First-principles data

At the r2SCAN+rVV10 level, LiAg2Bi3Se6 [C2/m] shows a theoretical VBM–CBM gap of 0.62 eV. According to r2SCAN meta-GGA, ScAg2In [P63/mmc] has a 5p-projected electron count per In site in the occupied bands of 2.7 and a barycentre of the filled part of the In 5p band referenced to the Fermi energy of -2.65 eV. According to r2SCAN+rVV10, C15H18N2O [P-1] has a ΔHf of -0.11 eV atom⁻¹. At the r2SCAN+rVV10 level, DyAgTe2 [P-421m] shows a bulk-to-shear modulus ratio of 2.03, a longitudinal speed of sound of 3.26 km/s, a transverse wave speed cT of 1.78 km/s, a Debye-averaged speed of sound of 1.98 km/s, a Debye temp. of 192 K and a minimum phonon thermal conductivity of 0.40 W m-1 K-1. According to r2SCAN+rVV10, CsUSe3 [Pm-3m] has a size of the spin moment per uranium atom with spin-orbit interaction included of 1.21 Bohr magnetons. At the r2SCAN meta-GGA level, LaScIn [P4/nmm] shows a net spin moment of 0.00 μB per atom. According to r2SCAN meta-GGA, Ca8N5 [F-43m] has a mean Bader effective charge QB of Ca of 1.35 e and a mean Bader effective charge QB of N of -2.05 e. According to r2SCAN meta-GGA, Sr2MnCu3As4 [P-4m2] has a 4p-projected electron count per As site in the occupied bands of 4.3 and a barycentre of the filled part of the As 4p band referenced to the Fermi energy of -3.48 eV. At the r2SCAN+rVV10 level, SrGeBi [Cmcm] shows a N(EF) with SOC of 0.40 per eV per atom. At the r2SCAN meta-GGA level, Ba5Bi3O11 [Amm2] shows a distance between the nearest bismuth and oxygen atoms of 2.08 Å and a distance between the nearest barium and oxygen atoms of 2.41 Å. At the r2SCAN meta-GGA level, Sr4Pd4Si [P42/n] shows an electric field gradient Vzz at Sr of -7.24 ×10²¹ V/m², an asymmetry parameter η of the Sr EFG tensor of 0.16, an absolute value of the nuclear quadrupole coupling constant of strontium of 53.4 MHz, a maximum strontium nuclear quadrupole resonance (NQR) frequency of 8.88 MHz, an electric field gradient Vzz at Pd of -8.44 ×10²¹ V/m² and an asymmetry parameter η of the Pd EFG tensor of 0.61. At the r2SCAN+rVV10 level, AgBiSn2Te4 [P2/m] shows a 4d-projected electron count per Ag site in the occupied bands of 9.9, a barycentre of the filled part of the Ag 4d band referenced to the Fermi energy of -4.16 eV, a 6s-projected electron count per Bi site in the occupied bands of 1.9, a barycentre of the filled part of the Bi 6s band referenced to the Fermi energy of -11.41 eV, a 6p-projected electron count per Bi site in the occupied bands of 2.7 and a 5s-projected electron count per Sn site in the occupied bands of 1.9.